DFT results

## Cr on W's site beside O on Se's site in free-standing monolayer 2H-WSe2
HSE results
remark: such sites, shapes and spins missed their lab check
d$_{min}$(O–Cr) in charge state -1: 1.99 Å
net Bader charge of O in the -1 charge state: -1.17 e
total spin magnetization for charge state -2: 2 μB
d$_{min}$(Cr–O) in charge state -2: 1.99 Å
net Bader charge of Cr in the -2 charge state: 1.25 e
d$_{min}$(O–Cr) in charge state -2: 1.99 Å